DFT results

Compound & Symmetry & Case & Method & Remark & Result \\
\hline
Sn3S4Se2 & - & sheet, +3% biaxial strain in its plane & GLLB-SC & - & hole mass (harmonic mean over directions) 0.491 m_e \\
CoFe5 & Amm2 & +0.8% uniaxial strain along [100] & DFT-HSE06 & - & density of states within about 0.2 eV of the Fermi level 0.426 states/eV per atom; spin polarisation near the Fermi level -53.00 %; largest spin moment on one atom 2.947 μB \\
Zr$_2$CoGe$_2$ & #12 & under 10 GPa & DFT-r2SCAN & - & lattice constant a 9.714 Å; lattice constant b 3.889 Å; lattice constant c 9.437 Å; density 8.115 g/cm³; mean distance to the nearest neighbour 2.461 Å; shortest distance from Co to its first shell of neighbours 2.264 Å \\
MnFe$_2$Pt$_2$Ni$_5$ & #123 & - & DFT-PBEsol & - & density of states within about 0.2 eV of the Fermi level 1.282 states/eV per atom; spin polarisation near the Fermi level -24.51 %; largest spin moment on one atom 3.142 μB \\
Hg$_4$ZnSeTe$_4$ & #160 & uniaxial strain ∥ [0001]: -0.5% & DFT-r2SCAN & - & lattice constant a 4.539 Å; lattice constant c 55.28 Å; density 7.358 g/cm³; mean distance to the nearest neighbour 2.735 Å; shortest distance from Hg to its first shell of neighbours 2.668 Å; longest distance from Hg to its first shell of neighbours 2.839 Å \\
Zr3NbAl2C2 & P3m1 & - & WC & - & density of states within about 0.4 eV of the Fermi level 0.403 states/eV per atom \\
TiSn$_4$C$_5$ & #156 & - & r2SCAN+rVV10 & - & calculated band gap 1.1 eV \\
ordered SnTe$_{0.25}$S$_{1.75}$ & #156 & -1.5% biaxial strain parallel to (0001) & rVV10 & without LO-TO splitting & top optical phonon 306 cm⁻¹ \\